Computed values

orthorhombic KLaTi2O6 (Amm2, orthorhombic), -2% uniaxial strain along [100] | GGA-PBEsol | d_max from K to its first coordination shell 2.877 Å | mean ε_trans 0.795 %